Simulation summary

According to r2SCAN+rVV10, imidazole adsorbed on amorphous HfO2 with 6.7 OH per nm² (coverage 0.84 per nm², intact) (remark: one small patch, and a learned potential made the glass) has a shortest bond from adsorbate N to surface Hf of 2.45 angstrom, a length of the shortest N-H···O H-bond, measured from the adsorbate H atom to the acceptor of 2.22 angstrom and a largest Δd(C-N) on adsorption of -0.015 angstrom.